DFT results

formula	space group	functional	result
InAm$_2$SbO$_7$	Imma	r²SCAN shifted to the HSE06 gap	index of refraction along a at a wavelength of 589 nm 2.32; refractive index n$_b$ at 589 nm 2.25; index of refraction for c-polarized light (589 nm) 2.27
Li$_2$CaUCl$_8$	P$\bar{1}$	r²SCAN+U shifted to the HSE06 gap	refractive index at 589 nm in a direction 39° from the b axis 1.66; 589 nm refractive index for polarization 17° off the c-axis 1.71; refractive index n at 36° from [100] (λ = 589 nm) 1.72
RbK2VF5 (rubidium potassium vanadium fluoride)	Immm, #71	r²SCAN+U shifted to the HSE06 gap	index of refraction along a at a wavelength of 589 nm 1.47; refractive index n$_b$ at 589 nm 1.46; index of refraction for c-polarized light (589 nm) 1.47
Na$_4$TbY$_3$S$_8$	R$\bar{3}$m	r²SCAN shifted to the HSE06 gap	ordinary refractive index at 589 nm 2.35; index of refraction for c-polarized light (589 nm) 2.22
LiAcOTe	P4/nmm	r²SCAN shifted to the HSE06 gap	ordinary refractive index at 589 nm 2.46; index of refraction for c-polarized light (589 nm) 2.40
Li$_2$PaF$_7$	C2/c	r²SCAN shifted to the HSE06 gap with spin–orbit coupling	refractive index n$_b$ at 589 nm 1.58; refractive index n at 24° from [100] (λ = 589 nm) 1.59; 589 nm refractive index for polarization 54° off the c-axis 1.59
C7H7NO5	P21/c	r²SCAN+rVV10 shifted to the HSE06 gap	refractive index n at 17° from [100] (λ = 589 nm) 1.62; refractive index n$_b$ at 589 nm 1.67; 589 nm refractive index for polarization 18° off the c-axis 1.76
C14H12N4O3S	P21	r²SCAN+rVV10 shifted to the HSE06 gap	589 nm refractive index for polarization 29° off the c-axis 1.66; refractive index n$_b$ at 589 nm 1.99; refractive index n at 41° from [100] (λ = 589 nm) 2.17
CsLaSiO$_4$	P2$_1$/m	r²SCAN shifted to the HSE06 gap	principal refractive index at 589 nm (axis nearly normal to the ab plane) 1.71; refractive index n$_b$ at 589 nm 1.72; refractive index n at 4° from [100] (λ = 589 nm) 1.76
Mg4SnGe	P4/mmm	r²SCAN shifted to the HSE06 gap	ordinary refractive index at 589 nm 5.18; index of refraction for c-polarized light (589 nm) 5.09
Li2DyErS4	P2/m	r²SCAN shifted to the HSE06 gap	refractive index at 589 nm normal to the bc plane 2.36; refractive index n$_b$ at 589 nm 2.48; index of refraction for c-polarized light (589 nm) 2.48
Ba2LaPaO6	P21/c	r²SCAN shifted to the HSE06 gap with spin–orbit coupling	principal refractive index at 589 nm (axis nearly normal to the ab plane) 1.95; refractive index n$_b$ at 589 nm 1.96; refractive index n at 3° from [100] (λ = 589 nm) 1.97